When ordered ZnSe0.125Te0.875 [Pmm2] (applied [100]–[001] shear of +1.2%) is calculated with r2SCAN meta-GGA, the average distance from each atom to its closest neighbor is 2.596 angstrom, the minimum first-shell distance around Zn is 2.493 angstrom and the maximum distance from Zn to its first-shell neighbors is 2.656 angstrom.
When Mn2FePtPd2 [P4mm] (uniaxially strained by +3% along [110], zero transverse strain) is calculated with r2SCAN meta-GGA (remark: not the ground state), the average distance from each atom to its closest neighbor is 2.673 angstrom, the minimum first-shell distance around Fe is 2.633 angstrom and the maximum distance from Fe to its first-shell neighbors is 2.911 angstrom.
When Hf2TiCrN4 [Pmm2] (+1.6% biaxial strain in the (100) plane, other dimensions held) is calculated with DFT (PBEsol), the average distance from each atom to its closest neighbor is 2.141 angstrom, the minimum first-shell distance around N is 2.073 angstrom and the maximum distance from N to its first-shell neighbors is 2.264 angstrom.
When Cd2SbCl [R3m] (on the lattice of Cd2AsCl) is calculated with r2SCAN meta-GGA, the average distance from each atom to its closest neighbor is 2.665 angstrom and the Sb-site bond length averaged over the 4 nearest neighbours is 2.638 angstrom.
When Ni6Cu5Al [Immm] (uniaxially strained by +2% along [010], zero transverse strain) is calculated with r2SCAN meta-GGA, the average distance from each atom to its closest neighbor is 2.491 angstrom, the minimum first-shell distance around Ni is 2.483 angstrom and the maximum distance from Ni to its first-shell neighbors is 2.535 angstrom.
When Ta5In3 [Cmmm] (lattice fixed to that of Zr5In3) is calculated with r2SCAN meta-GGA, the average distance from each atom to its closest neighbor is 3.091 angstrom and the Ta-site bond length averaged over the 12 nearest neighbours is 3.151 angstrom.
We ran r2SCAN meta-GGA on Pd5CdSb [P4/mmm] (lattice fixed to that of Pd5InSb) and found that its average distance from each atom to its closest neighbor is 2.693 angstrom and its Cd-site bond length averaged over the 12 nearest neighbours is 2.857 angstrom.
When CoGaGe [P4/nmm] (+2.4% biaxial strain in (001), no Poisson relaxation) is calculated with DFT (PBEsol), the average distance from each atom to its closest neighbor is 2.478 angstrom, the minimum first-shell distance around Ge is 2.461 angstrom and the maximum distance from Ge to its first-shell neighbors is 2.943 angstrom.
When BP (boron monophosphide) [P6_3/mmc] (+1.5% biaxial strain in (0001), no Poisson relaxation) is calculated with r2SCAN+rVV10, the average distance from each atom to its closest neighbor is 1.875 angstrom, the minimum first-shell distance around P is 1.875 angstrom and the maximum distance from P to its first-shell neighbors is 1.875 angstrom.
We ran HSE06 hybrid DFT on ilmenite-type calcium metastannate (applied [0001]–[1-100] shear of +1.5%) and found that its average distance from each atom to its closest neighbor is 2.098 angstrom, its minimum first-shell distance around Ca is 2.285 angstrom and its maximum distance from Ca to its first-shell neighbors is 2.495 angstrom.
When C8H12N4 [P-1] (uniaxially strained by +2.4% along [001], zero transverse strain) is calculated with HSE06+D3, the average distance from each atom to its closest neighbor is 1.143 angstrom, the minimum first-shell distance around C is 1.089 angstrom and the maximum distance from C to its first-shell neighbors is 1.529 angstrom.
We ran r2SCAN meta-GGA on ordered CaPd2As1.5Sb0.5 [P-4m2] (lattice fixed to that of Ba2Pd4As3Sb) and found that its average distance from each atom to its closest neighbor is 2.738 angstrom and its Ca-site bond length averaged over the 18 nearest neighbours is 3.533 angstrom.
When MoMnRuZn [F-43m] (lattice fixed to that of MoMnFeZn) is calculated with DFT (PBEsol), the average distance from each atom to its closest neighbor is 2.510 angstrom and the Ru-site bond length averaged over the 8 nearest neighbours is 2.510 angstrom.
When TlVF8 [Amm2] (+2% uniaxial strain along [001], other dimensions held) is calculated with HSE06 hybrid DFT, the average distance from each atom to its closest neighbor is 1.903 angstrom, the minimum first-shell distance around V is 1.701 angstrom and the maximum distance from V to its first-shell neighbors is 1.959 angstrom.
When Si4C3Ge [Pm] (applied [100]–[010] shear of +1.2%) is calculated with DFT (PBEsol), the average distance from each atom to its closest neighbor is 1.951 angstrom, the minimum first-shell distance around Ge is 2.249 angstrom and the maximum distance from Ge to its first-shell neighbors is 2.282 angstrom.
We ran DFT (PBEsol) on CrCu3 [Pmmn] (on the lattice of CrRh3) and found that its average distance from each atom to its closest neighbor is 2.592 angstrom and its Cu-site bond length averaged over the 12 nearest neighbours is 2.633 angstrom.
We ran HSE06 hybrid DFT on chalcopyrite CdGeP2 [I-42d] (+2.4% biaxial strain in the (110) plane, other dimensions held) and found that its average distance from each atom to its closest neighbor is 2.422 angstrom, its minimum first-shell distance around Ge is 2.363 angstrom and its maximum distance from Ge to its first-shell neighbors is 2.376 angstrom.
We ran r2SCAN+D3(BJ) on VMo3S7Se [P3m1] (on the lattice of NbMo3S7Se) and found that its average distance from each atom to its closest neighbor is 2.410 angstrom and its V-site bond length averaged over the 6 nearest neighbours is 2.370 angstrom.
We ran r2SCAN meta-GGA on Ga3AlBAs5 [R3m] (lattice fixed to that of Ga3AlBP5) and found that its average distance from each atom to its closest neighbor is 2.254 angstrom and its average first-shell bond length around the As site is 2.293 angstrom.
We ran DFT (PBEsol) on Fe7Pt2Pd5 [P4/mmm] (lattice fixed to that of Fe7Pt2Ni5) and found that its average distance from each atom to its closest neighbor is 2.535 angstrom and its Pd-site bond length averaged over the 12 nearest neighbours is 2.544 angstrom.
When TaRu4Au [F-43m] (lattice fixed to that of TaFe4Au) is calculated with DFT (PBEsol), the average distance from each atom to its closest neighbor is 2.499 angstrom and the Ru-site bond length averaged over the 6 nearest neighbours is 2.367 angstrom.
When FePtPd2 [P3m1] (moments aligned ↑↑↓↓) is calculated with DFT (PBEsol), the average distance from each atom to its closest neighbor is 2.623 angstrom.
When CrTi2SiC4 [P3m1] (lattice fixed to that of WTi2SiC4) is calculated with r2SCAN meta-GGA, the average distance from each atom to its closest neighbor is 1.968 angstrom and the Cr-site bond length averaged over the 4 nearest neighbours is 1.990 angstrom.
When Mn3Ni5 [Cmmm] (+2% uniaxial strain along [010], other dimensions held) is calculated with DFT (PBEsol), the average distance from each atom to its closest neighbor is 2.460 angstrom, the minimum first-shell distance around Ni is 2.419 angstrom and the maximum distance from Ni to its first-shell neighbors is 2.630 angstrom.